DFT results

[r2SCAN meta-GGA] MgPdGa(10-10) surface (P-62m), 8.5-Å-thick slab: work function = 4.24 eV
[optB86b-vdW] SnGe₃(11-20) surface (R3m), slab thickness 8.3 Å, H-passivated: computed band gap = 0.71 eV
[r2SCAN meta-GGA] Cs₃Li₂Br₅ (Imm2), neutral Br vacancy (V_Br) (3-fold site), cell size N_atoms = 30: net spin moment of the cell = 1 μB, largest spin moment on one atom = 0.054 μB
[HISS] Mg₂ScPd₂(11-20) surface (P-3m1), 9.0-Å-thick slab (remark: doubtful: it includes the strain energy of another functional's geometry): surface energy = 1.09 J/m²
[TASK] Sb₄STe₅, neutral Te vacancy (V_Te) (site 5 of 5) in a sheet, cell size N_atoms = 20 (remark: doubtful): ionization energy = 4.53 eV
[r2SCAN meta-GGA] Ca2Ni2OF11 (P1), far pair: lattice constant a = 7.378 Å, lattice constant b = 7.501 Å, lattice constant c = 7.479 Å, shortest distance between the two O atoms = 3.279 Å
[HSE12] Ag₂Cu (P-3m1), Li dopant on an Ag site (Li_Ag) (site 1 of 3), 1-in-24 replacement: density of states within about 0.4 eV of the Fermi level = 0.217 states/eV per atom
[HSE06 hybrid DFT] MgCdZn₂O₄ (Cmmm): computed widest gap near the Fermi level = 2.597 eV, computed gap between filled and empty levels = 2.597 eV
[DFT-LDA] CaAgGe₂ (Pnma) (remark: doubtful: it includes the strain energy of another functional's geometry): formation energy = -0.42 eV per atom
[r2SCAN meta-GGA] MgCd₂ZnTeS₃ (Cm): formation energy = -0.91 eV per atom
[HSE06 hybrid DFT] NaNbS6 (Cc), neutral He interstitial, 32-atom cell, from the pure elements: formation energy = 0.24 eV
[HSE06 hybrid DFT] Ti₂WGe₂ (P4/mbm): density of states within about 0.4 eV of the Fermi level = 0.314 states/eV per atom